Simulation summary

crystal	system	method	remark	result
a free-standing (001) film of 6 cation layers cut from polar orthorhombic (Pca21) ZrO2	polar axis c, with 1 × (F⁻ added on the positive face and H⁺ added on the negative face) per 27 Å² cell	r2SCAN+rVV10	not checked against measurements	mean bond length of F bound to 2 cations (at the polarization's positive face) 2.25 Å; mean Bader charge of F bound to 2 cations (at the polarization's positive face) -0.79 e; mean bond length of O bound to 2 cations (at the polarization's positive face) 2.02 Å; mean Bader charge of O bound to 2 cations (at the polarization's positive face) -1.29 e; mean bond length of O bound to 3 cations (at the polarization's positive face) 2.17 Å; mean Bader charge of O bound to 3 cations (at the polarization's positive face) -1.26 e
a free-standing (010) film of 6 cation layers cut from polar orthorhombic (Pca21) HfO2	polar axis c, with 2 × (O replaced by 2 F) on each face per 26 Å² cell	r2SCAN+rVV10	not checked against measurements	mean bond length of F bound to 2 cations (at the surface) 2.12 Å; mean Bader charge of F bound to 2 cations (at the surface) -0.74 e; mean bond length of O bound to 4 cations (at the surface) 2.19 Å; mean Bader charge of O bound to 4 cations (at the surface) -1.33 e
freestanding (111)-oriented Hf0.5Zr0.5O2 thin film 5 cation layers thick, cut from the ferroelectric orthorhombic Pca2_1 phase	polar axis [001], Hf planes alternating with Zr planes, adsorbed F⁻ (positive face) and F on O sites (negative face), each at a coverage of 2 per 45 Å²	r2SCAN+rVV10	not checked against measurements; it may have no barrier to the lower form; only metastable	mean bond length of F bound to 2 cations (at the polarization's negative face) 2.17 Å; mean Bader charge of F bound to 2 cations (at the polarization's negative face) -0.78 e; mean bond length of F bound to 3 cations (at the polarization's negative face) 2.26 Å; mean Bader charge of F bound to 3 cations (at the polarization's negative face) -0.81 e; mean bond length of O bound to 2 cations (at the polarization's negative face) 1.98 Å; mean Bader charge of O bound to 2 cations (at the polarization's negative face) -1.25 e